Calculated properties

| compound | symmetry | case | theory | remark | result |
|---|---|---|---|---|---|
| Σ19 (532)[-111] symmetric tilt grain boundary in CsCl-type IrAl | - | - | DFT (r2SCAN) | not checked against measurements | GB energy 1.253 J/m2; ΔV/A 0.34 Å |
| free-standing (101) slab of tetragonal (P42/nmc) HfO2 with 6 cation layers | - | indexed on a 3.6 × 3.6 × 5.2 Å cell, 1×2 cell, bare, doped with 1 Si for Hf per 89 Å² cell, dopants in the outermost cation layer | LDA on r²SCAN+rVV10 geometries | the same calculation in r2SCAN+rVV10 missed its lab check; the doped film is only metastable | segregation energy relative to the film center (negative = favorable) 0.072 eV per Si |
| isolated neutral Be–O atom pair | - | lowest electronic state found, head-on collision, vs. center-of-mass energy | scalar-relativistic MP2 | not checked against measurements; less sure, as one determinant describes the pair poorly | minimum approach distance at an energy of 3000 eV 0.0913 Å |
| amorphous indium gallium zinc oxide with an atomic ratio of In:Ga:Zn = 3:1:1 | - | O atom (neighbours Ga at 1.81 Å (which has 5 O), In at 2.13 Å (6 O), In at 2.18 Å (6 O)), defect-free, melt-quenched sample 1 | HSE06 ΔSCF on r²SCAN geometries | not checked against measurements; a learned potential made the glass | ΔE_B(O 1s) with respect to the pristine-film O average -0.05 eV |
| ordered Hf0.5Zr0.5O2 | Pc, No. 7 | Cu on the Hf site, total spin moment of 3 μB in the 0 charge state and 2 μB in the -1 charge state | DD-r²SCAN | the same atoms are lower as another defect; the spin is unsure | (0/−) level relative to the valence band maximum 1.49 eV; (0/−) level's depth below the conduction band minimum 4.84 eV |
| amorphous InGaZnO4 of low density (5.24 g/cm³) | - | Ga atom (bonded to 4 O at 1.81 to 1.91 Å), defect-free, quenched sample 2 | HSE06 on r²SCAN geometries | such values missed their lab check; a learned potential made the glass | ⁷¹Ga quadrupolar coupling constant C_Q 21.9 MHz |
| clean TiN(100) | - | reaction triazole → C2H2N3* + H* (by N-H scission, on the surface's metal atoms; triazole = 1,2,4-triazole), slab cell with a surface area of 1.16 nm² | RPBE//r²SCAN+rVV10 | r2SCAN+rVV10 missed its lab check on barriers; its electronic state is in doubt | E_a from the adsorbed state 1.19 eV |
| (0001)-oriented alpha-quartz SiO2 substrate with 9.7 geminal surface hydroxyls per nm² | - | ordered monolayer of the silanetriol C12H12O3Si (O-H* + R-Si(OH)3 → O-Si(OH)2R* + H2O, R = biphenyl-4-yl) | BEEF-vdW on rev-vdW-DF2 geometries | not checked against measurements; the silanes aren't cross-linked; a small difference, which magnifies errors; at one density or more, includes a rearrangement of the surface | grafting energy per additional molecule between grafting densities of 3.25 and 4.87 nm⁻² (negative = favourable) 1.0 eV |
| reaction Ru(C6H6)(chd)* → Ru(C6H6)* + chd* on Ru(0001) precovered with 1.3 chd per nm² | - | 1.59 nm² cell, chd: 1,3-cyclohexadiene | RPBE//rev-vdW-DF2 | the search may have missed a lower arrangement of the layer; only an estimate, as no saddle converged | apparent activation energy relative to the gas-phase reactant 4.43 eV |
| amorphous indium gallium zinc oxide with an atomic ratio of In:Ga:Zn = 2:2:1 | - | Ga atom (bonded to 4 O at 1.82 to 1.85 Å), defect-free, melt-quenched sample 8 | HSE06 on r²SCAN geometries | such values missed their lab check; a learned potential made the glass | ⁷¹Ga quadrupolar coupling constant C_Q 14.2 MHz |
| tin-doped 4H-SiC (P6_3mc) containing 1.3×10²¹ cm⁻³ of substitutional Sn_C (2.78% of that sublattice) | - | neutral dopant in a periodic supercell, hexagonal site with 4 Si neighbors, undoped r2SCAN lattice parameters, 3m site symmetry, without SOC | LAK on r²SCAN geometries | not checked against measurements; another form is close in energy, and other methods may prefer it; the valence band edge is ill-defined | calculated mean energy of the third-lowest impurity band in the gap (above the valence band edge) 1.14 eV; calculated bottom of the third-lowest impurity band in the gap (above the valence band edge) 0.790 eV; calculated top of the third-lowest impurity band in the gap (above the valence band edge) 1.42 eV; filling of the third-lowest impurity band in the gap 100 %; share on Sn of the third-lowest impurity band in the gap 34 %; share on Sn's neighbors of the third-lowest impurity band in the gap 21 % |
| dissociative electron capture by gaseous CHI2 to give CI2 + H⁻ | - | - | CCSD(T)//ωB97X-D3(BJ) | not checked against measurements | thermochemical onset at 0 K 3.08 eV |